Simulation summary

| compound | case | functional | remark | result |
|---|---|---|---|---|
| melt-quenched amorphous HfO (atomic ratio Hf:O = 33.3:66.7) | sodium interstitial (Naᵢ), site-averaged | r²SCAN | the same calculation in HSE06 failed its lab check; a learned potential made the glass | trap level Et − Ev (+/0) 3.95 eV |
| amorphous ZrO2 | Pt on Zr's site, mean over sites | HSE | this method failed its lab check; a learned potential made the glass | trap level Et − Ev (2−/4−) 4.15 eV; trap depth Ec − Et (2−/4−) 1.06 eV |